DFT results

## Hf1 Se2 [#164], decohesion between adjacent (0001) planes, 1T polytype, cleaved between atomic planes 3.10 Å apart, Se-terminated on both sides
r²SCAN+rVV10 results
longitudinal stiffness coefficient C_nnnn along the plane normal n: 36 GPa

## Al2 O3 [#167], decohesion between adjacent (01-11) planes, corundum-type structure, a corrugated cut whose sides interlock by 0.44 Å, with O outermost on both sides
r²SCAN results
longitudinal stiffness coefficient C_nnnn along the plane normal n: 470 GPa